Formula & Symmetry & Case & Method & Remark & Result \\
\hline
reaction H2O2* → 2 OH* on Rh(111) precovered with 2.5 Me-amd per nm² & - & 1.57 nm² cell, Me-amd: N,N'-dimethylacetamidinate & harmonic transition-state theory on optB88-vdW//rev-vdW-DF2 & the same calculation in rev-vdW-DF2 missed its lab check on clean surfaces' barriers & log10 of the forward rate constant in s⁻¹ (200 °C) 11.9; log10 of the forward rate constant in s⁻¹ (300 °C) 12.0; log10 of the forward rate constant in s⁻¹ (400 °C) 12.0; log10 of the backward rate constant in s⁻¹ (300 °C, per site at unit coverages) -10.5 \\
migration of zinc in the plane of the coincidence interface between Ir(111) and the Ti-terminated (111) face of TiN & - & commensurate 16:13 interface supercell, rotated 13.9°, TiN strained 0.8%/0.8% & r²SCAN & this method missed its lab check; an idealized interface; metastable, as the host can rebuild around the defect & energy of the pair of substitutional Zn and a vacancy on Ir sites above the most stable state of Zn there 1.25 eV \\
Si$_3$N$_4$-covered Si(001) & - & N atom (bonded to 3 Si at 1.66 to 1.83 Å; 3.4 Å from the defect's centre; 2.5 Å into the amorphous Si3N4 from the interface) at an N vacancy (charge +1; 3.2 Å into the amorphous Si3N4 from the interface) in a stack & HSE06 ΔSCF & atoms' shifts narrowly missed their lab check; one small model of the interface & core-level N 1s binding-energy shift (relative to the same atom without the defect) 1.02 eV \\
WO(C$_2$H$_5$)Cl$_3$* + H* -> WOCl$_3$* + C$_2$H$_6$* on W (110) & - & - & r2SCAN+rVV10//rev-vdW-DF2 & this method puts whole depositions too far uphill & reaction energy (each species adsorbed separately) 0.04 eV \\
a-GaZnO (Ga:Zn = 2:1) & - & O vacancy holding two H (charge +1; as H2; the missing O was bonded to 2 Ga and 2 Zn; nearest metals Ga at 2.2 Å, Ga at 2.3 Å, Zn at 2.3 Å, Zn at 2.4 Å and Zn at 3.4 Å) & HSE06 on r2SCAN geometries & not checked against measurements; a learned potential made the glass; this form is never the stable one in HSE06 & standard deviation of the whole ESR pattern from In, Ga and H hyperfine splittings 50.6 mT; standard deviation of the whole ESR pattern from In, Ga and H hyperfine splittings (without the nucleus that adds most) 5.8 mT; participation ratio of the spin (as a share of a cell of about 170 atoms) 0.051 \\
gas-phase protolysis MoO2(acac)2 + HCOOH → MoO2(HCOO)(acac) + Hacac & - & Hacac: acetylacetone (enol), acac: acetylacetonate & r2SCAN-D4//ωB97X-D3(BJ) & the same calculation in ωB97M-V missed its lab check on activation energies; the saddle lies below the separated products & activation enthalpy at 298 K (from separated reactants, singlet path) -19.5 kJ/mol \\
gas-phase reaction of Ni(CO)$_3$ with H$_2$S giving the oxidative-addition product NiH(SH)(CO)$_3$ & - & - & transition-state theory with Eckart tunneling on PW6B95-D3(BJ)//ωB97X-D3(BJ) & the same calculation in ωB97M-V missed its lab check on rates; may be far slower at low pressure & log10 of the rate constant in cm³ molecule⁻¹ s⁻¹ (100 °C, high-pressure limit) -27.2; log10 of the rate constant in cm³ molecule⁻¹ s⁻¹ (200 °C, high-pressure limit) -24.1; log10 of the rate constant in cm³ molecule⁻¹ s⁻¹ (300 °C, high-pressure limit) -22.1; log10 of the rate constant in cm³ molecule⁻¹ s⁻¹ (400 °C, high-pressure limit) -20.7 \\
TaI$_5$* → TaI$_4$* + I* over Al-terminated Al$_3$Ta(110) in the presence of 3.6 CH$_3$CH(CH$_2$)CH$_3$ per nm² & - & slab cell with a surface area of 1.4 nm² & harmonic transition-state theory on rev-vdW-DF2 & this method missed its lab check on clean surfaces' barriers; the layer rearranges into a higher form than its reference, and a lower one may exist; may be too fast, as any rise to the separated fragments isn't counted & log10 of the forward rate constant in s⁻¹ (200 °C) 12.2; log10 of the forward rate constant in s⁻¹ (300 °C) 12.3; log10 of the forward rate constant in s⁻¹ (400 °C) 12.4 \\
zinc-blende ZnSe & F-43m & Li on Zn's site next to N on Se's site, charge -1, C3v symmetry, local vibrational mode: the 3rd highest of 3, degenerate & r²SCAN & the cell may be too small & harmonic wavenumber 326 cm-1; harmonic wavenumber (64-site cell, one k-point) 317 cm-1; harmonic wavenumber (⁶Li in place of ⁷Li at the defect's Li) 351 cm-1 \\
gaseous PCl2(SH) & - & name: dichloro(sulfanyl)phosphine & binary-encounter-Bethe (BEB) theory on G0W0 levels//ωB97X-D3(BJ) & this method missed its lab check & peak total electron-impact ionization cross section 14.5 Å² \\
corundum (aluminium oxide) & - & zinc-zinc pair (Zn$_{\mathrm{Al}}$–Zn$_{\mathrm{Al}}$), charge -1, spin 1/2, about C1 symmetry, nucleus: Zn with 6 O at 1.93 to 2.16 Å, part of the defect, 1.96 Å from the atom with the most spin & HSE & HSE06, which gave the structure, may spread the hole too far; the isotropic part lacks core polarization & isotropic ⁶⁷Zn hyperfine coupling a -28.4 MHz; axial ⁶⁷Zn hyperfine coupling b (A∥ = a + 2b) 6.88 MHz \\
reaction Si$_3$H$_8$* + I* → SiH$_3$SiH$_2$SiH$_2$* + HI* on Si-terminated TaSi$_2$(10$\bar{1}$2) precovered with 6.5 I per nm² & - & slab cell with a surface area of 1.53 nm² & harmonic transition-state theory on r2SCAN+rVV10//rev-vdW-DF2 & the same calculation in rev-vdW-DF2 missed its lab check on clean surfaces' barriers; the surface itself rearranges; an adsorbed state may be short-lived; the barrier may be too high, as the path starts above the reactants' lowest state; the layer rearranges into a higher form than its reference, and a lower one may exist; the search may have missed a lower arrangement of the layer; a lower path, on which other bonds change too, may exist & log10 of the backward rate constant in s⁻¹ (300 °C, per site at unit coverages) 0.5 \\